Al9Mn2Ca (#191); r2SCAN; mean atoms-in-molecules (AIM) charge on Ca: 1.24 e; mean atoms-in-molecules (AIM) charge on Mn: -1.97 e; mean atoms-in-molecules (AIM) charge on Al: 0.30 e